DFT results

compound; system; theory; remark; shortest bond length between an Ru atom of the adsorbate and an W atom of the surface [Å]; shortest bond length between an C atom of the adsorbate and an W atom of the surface [Å]; shortest bond length between an H atom of the adsorbate and an W atom of the surface [Å]; maximum change in Ru–C bond length upon adsorption [Å]; largest change in C–C bond distance upon adsorption [Å]; maximum change in C–H bond length upon adsorption [Å]
Ru(EtCp)2 adsorbed on bare W(110); coverage 0.88 per nm², intact; r²SCAN+rVV10; partly dissociated, with a bond stretched by over 18%; 2.50; 2.26; 2.03; 1.595; 0.104; 0.094